{"formula": "CoRu₂B₂ (221)", "sg": "P4/mbm, No. 127", "xc": "r²SCAN", "surface energy per unit area [J/m^2]": 2.65}
{"formula": "Sc₃RuC₄ (112)", "sg": "Immm, No. 71", "xc": "r²SCAN+rVV10", "surface energy per unit area [J/m^2]": 1.96}
{"formula": "InAsS₄ (121)", "sg": "I4̄, No. 82", "xc": "r²SCAN+rVV10", "surface energy per unit area [J/m^2]": 0.37}
{"formula": "ThCr2Si2-type LaCo₂Si₂ (102)", "xc": "r²SCAN", "surface energy per unit area [J/m^2]": 1.56}
{"formula": "Pb₇HfSn₈Te₁₆ (111̄)", "sg": "C2/m, No. 12", "xc": "r²SCAN+rVV10", "surface energy per unit area [J/m^2]": 0.43}
{"formula": "SnIBr (001)", "sg": "Pnma, No. 62", "xc": "r²SCAN+rVV10", "surface energy per unit area [J/m^2]": 0.23}
{"formula": "tetragonal CuCr₂O₄ (001)", "sg": "I4₁/amd, No. 141", "xc": "r²SCAN+U", "remark": "may be polar", "surface energy per unit area [J/m^2]": 1.34}
{"formula": "L-SbOF", "sg": "Pnma", "case": "(201) surface", "xc": "r²SCAN+rVV10", "surface energy per unit area [J/m^2]": 0.30}